Computed values

r²SCAN+rVV10 gives SrMg5Sb4 [P-3m1] a hole effective mass in the heaviest direction of 0.92 m0, a splitting between the top two valence bands at the VBM of 0.23 eV, a smallest vertical gap to the next band up among states near the conduction band edge of 0.28 eV, a smallest separation ΔE_min to the next band for near-edge hole states of 0.14 eV and a limited electron density-of-states effective mass of 1.40 m0.
r²SCAN+rVV10 predicts that SbSeBr [P3m1] has a hole effective mass in the heaviest direction of 1.00 m0, a density of states effective mass of holes m_dh of 1.99 m0, a splitting between the top two valence bands at the VBM of 1.68 eV and a smallest separation ΔE_min to the next band for near-edge hole states of 1.53 eV.
DFT (r2SCAN) gives Hg4SiO4 [I4_1/a] a hole effective mass in the heaviest direction of 1.45 m0, a splitting between the top two valence bands at the VBM of 0.26 eV, a smallest vertical gap to the next band up among states near the conduction band edge of 0.97 eV, a smallest separation ΔE_min to the next band for near-edge hole states of 0.00 eV, an absolute CBM offset between spin channels of 0.00 eV and a splitting between the spin-up and spin-down valence band maxima of 0.00 eV.
r²SCAN+rVV10 predicts that Cs2LiInBi2 [Ibam] has a hole effective mass in the heaviest direction of 2.62 m0, a splitting between the top two valence bands at the VBM of 0.13 eV, a smallest vertical gap to the next band up among states near the conduction band edge of 0.13 eV, a smallest separation ΔE_min to the next band for near-edge hole states of 0.08 eV, an average effective mass of the heavier carrier of 0.51 m0 and an e–h directional contrast of 1.6.
r²SCAN+rVV10 predicts that In2IBr [Amm2] has a hole effective mass in the heaviest direction of 1.28 m0, a splitting between the top two valence bands at the VBM of 1.44 eV, a smallest vertical gap to the next band up among states near the conduction band edge of 1.12 eV and a smallest separation ΔE_min to the next band for near-edge hole states of 1.20 eV.
r²SCAN+rVV10 predicts that PtSnS [R3] has a hole effective mass in the heaviest direction of 0.47 m0, a splitting between the top two valence bands at the VBM of 0.67 eV, a smallest vertical gap to the next band up among states near the conduction band edge of 0.00 eV, a smallest separation ΔE_min to the next band for near-edge hole states of 0.31 eV, an absolute CBM offset between spin channels of 0.00 eV and a splitting between the spin-up and spin-down valence band maxima of 0.00 eV.
DFT (r2SCAN) gives NaAg3O2 [Ibam] a hole effective mass in the heaviest direction of 5.07 m0, a splitting between the top two valence bands at the VBM of 0.07 eV, a smallest vertical gap to the next band up among states near the conduction band edge of 1.14 eV, a smallest separation ΔE_min to the next band for near-edge hole states of 0.03 eV and an average effective mass of the heavier carrier of 1.10 m0.
DFT (r2SCAN) gives As2Se3 [R-3m] a hole effective mass in the heaviest direction of 0.32 m0, a splitting between the top two valence bands at the VBM of 1.36 eV, a smallest vertical gap to the next band up among states near the conduction band edge of 0.29 eV, a smallest separation ΔE_min to the next band for near-edge hole states of 1.08 eV and a r2SCAN hole effective mass averaged in the layer plane of 0.24 m0.
DFT (PBE) gives AlAsO4 [I4_1md] a hole effective mass in the heaviest direction of 2.18 m0, a density of states effective mass of holes m_dh of 1.48 m0, a splitting between the top two valence bands at the VBM of 0.63 eV and a smallest separation ΔE_min to the next band for near-edge hole states of 0.56 eV.
r²SCAN+rVV10 predicts that Ga3P3Se2S10 [P1] has a hole effective mass in the heaviest direction of 2.99 m0, a splitting between the top two valence bands at the VBM of 0.29 eV, a smallest vertical gap to the next band up among states near the conduction band edge of 0.59 eV, a smallest separation ΔE_min to the next band for near-edge hole states of 0.09 eV, an absolute CBM offset between spin channels of 0.00 eV and a splitting between the spin-up and spin-down valence band maxima of 0.00 eV.
r²SCAN+rVV10 gives CaAl2P2 [P63/mmc] a hole effective mass in the heaviest direction of 0.66 m0, a splitting between the top two valence bands at the VBM of 1.48 eV, a smallest vertical gap to the next band up among states near the conduction band edge of 0.00 eV, a smallest separation ΔE_min to the next band for near-edge hole states of 1.34 eV, an average effective mass of the heavier carrier of 0.37 m0 and an e–h directional contrast of 53.5.
DFT (r2SCAN) predicts that BPS4 [I222] has a hole effective mass in the heaviest direction of 7.27 m0, a splitting between the top two valence bands at the VBM of 1.23 eV, a minimum same-k energy spacing from the lowest conduction band to the next near the conduction band minimum of 0.78 eV and a smallest separation ΔE_min to the next band for near-edge hole states of 0.78 eV.
r²SCAN+rVV10 predicts that KAg3S2 [P-3m1] has a hole effective mass in the heaviest direction of 1.01 m0, a splitting between the top two valence bands at the VBM of 0.00 eV, a smallest vertical gap to the next band up among states near the conduction band edge of 0.47 eV and a smallest separation ΔE_min to the next band for near-edge hole states of 0.00 eV.
DFT (r2SCAN) gives PdZr2SeS3 [Pm] a hole effective mass in the heaviest direction of 1.75 m0, a density of states effective mass of holes m_dh of 0.62 m0, a splitting between the top two valence bands at the VBM of 0.26 eV and a smallest separation ΔE_min to the next band for near-edge hole states of 0.22 eV.
DFT (r2SCAN) gives InGaTeO6 [P312] a hole effective mass in the heaviest direction of 25.779 m0 and a splitting between the top two valence bands at the VBM of 0.35 eV.
r²SCAN+rVV10 predicts that GaSbSe [P3m1] (remark: or more) has a hole effective mass in the heaviest direction of 50 m0.
r²SCAN+rVV10 gives BaAg2Se2 [I4_1/amd] a hole effective mass in the heaviest direction of 1.55 m0, a splitting between the top two valence bands at the VBM of 0.00 eV, a smallest vertical gap to the next band up among states near the conduction band edge of 0.00 eV, a smallest separation ΔE_min to the next band for near-edge hole states of 0.00 eV, an absolute CBM offset between spin channels of 0.00 eV and a splitting between the spin-up and spin-down valence band maxima of 0.00 eV.
r²SCAN+rVV10 predicts that KSnSb [P6_3mc] has a hole effective mass in the heaviest direction of 1.21 m0, a splitting between the top two valence bands at the VBM of 0.73 eV, a smallest vertical gap to the next band up among states near the conduction band edge of 0.49 eV, a smallest separation ΔE_min to the next band for near-edge hole states of 0.59 eV, an average effective mass of the heavier carrier of 0.34 m0 and an e–h directional contrast of 20.0.
DFT (r2SCAN) predicts that Cs2SrV2O7 [R-3m] has a hole effective mass in the heaviest direction of 30.45 m0, a splitting between the top two valence bands at the VBM of 0.19 eV, a smallest vertical gap to the next band up among states near the conduction band edge of 0.00 eV and a smallest separation ΔE_min to the next band for near-edge hole states of 0.01 eV.
DFT (r2SCAN) predicts that LiPSe2 [Cc] has a hole effective mass in the heaviest direction of 1.10 m0, a splitting between the top two valence bands at the VBM of 0.39 eV, a smallest vertical gap to the next band up among states near the conduction band edge of 1.63 eV, a smallest separation ΔE_min to the next band for near-edge hole states of 0.21 eV and an average effective mass of the heavier carrier of 0.82 m0.
DFT (r2SCAN) gives SrZnO2 [Pnma] a hole effective mass in the heaviest direction of 44.07 m0, a splitting between the top two valence bands at the VBM of 0.01 eV, a smallest vertical gap to the next band up among states near the conduction band edge of 1.27 eV and a smallest separation ΔE_min to the next band for near-edge hole states of 0.00 eV.
r²SCAN+rVV10 gives SrCu2GeSe4 [Ama2] a hole effective mass in the heaviest direction of 2.32 m0, a splitting between the top two valence bands at the VBM of 0.41 eV, a smallest vertical gap to the next band up among states near the conduction band edge of 0.89 eV, a smallest separation ΔE_min to the next band for near-edge hole states of 0.28 eV and a maximum electron or hole effective mass over all directions of 2.32 m0.
DFT (r2SCAN) gives WMoTe4 [P-6m2] a hole effective mass in the heaviest direction of 1.56 m0, a splitting between the top two valence bands at the VBM of 0.29 eV, a smallest vertical gap to the next band up among states near the conduction band edge of 0.50 eV, a smallest separation ΔE_min to the next band for near-edge hole states of 0.14 eV, a mean m* of the heavier charge carrier (r²SCAN) of 0.77 m0 and a r2SCAN contrast between electron and hole directions of 2.6.
DFT (r2SCAN) gives MgZnO2 [Pmc2_1] a hole effective mass in the heaviest direction of 18.869 m0 and a splitting between the top two valence bands at the VBM of 0.03 eV.